Computed values

We ran LAK on r2SCAN geometries on a Zn atom (bonded to 4 O; 3.68 Å from the defect) at interstitial H (charge -1; as a hydroxyl; nearest metals In at 2.6 Å, Ga at 2.6 Å, In at 2.6 Å, In at 2.6 Å and Ga at 2.9 Å) in a-InGaZnO (In:Ga:Zn = 3:2:1) (remark: such values missed their lab check; a learned potential made the glass; it may ionize in a larger cell; metals trap two of the electrons, and in HSE06 such forms are almost never as stable as charge +1) and found that its quadrupole coupling C_Q of ⁶⁷Zn is 18.9 MHz. When a Zn atom (bonded to 4 O; 2.48 Å from the defect) at interstitial H (charge -1; as H on metal; nearest metals Zn at 1.6 Å, Zn at 1.7 Å, Ga at 2.5 Å, Zn at 2.5 Å and Ga at 3.0 Å) in amorphous In-Ga-Zn oxide (In:Ga:Zn = 2:1:3) is calculated with LAK on r2SCAN geometries (remark: such values missed their lab check; a learned potential made the glass; usually not the lowest form at this charge), the quadrupole coupling C_Q of ⁶⁷Zn is 27.5 MHz.